c-BN, substitutional carbon on the boron site, charge 0, spin 1/2, about C3v symmetry, nucleus: B with 4 N at 1.55 to 1.56 Å, 2.35 Å from the atom with the most spin, mean of 3 alike by HSE06 hybrid DFT (remark: this charge is never the stable one) -> ¹¹B quadrupolar coupling constant C_Q 0.23 MHz, electric field gradient asymmetry parameter 0.57, Voronoi spin population of the atom 0.020 electrons, N_s↑ − N_s↓ in the atom's PAW sphere 0.003 electrons, local p-channel spin population (PAW-sphere projection) 0.006 electrons
4H-SiC, boron-boron pair (B(Si)–B(Si)), 4H polytype, charge -1, spin 1/2, on the hexagonal site of Si and the hexagonal site of Si, about C1 symmetry, nucleus: B with 3 C at 1.65 to 1.66 Å, part of the defect, 2.5 Å from the atom with the most spin by r2SCAN on HSE06 geometries -> ¹¹B quadrupolar coupling constant C_Q 3.74 MHz, Voronoi spin population of the atom 0.039 electrons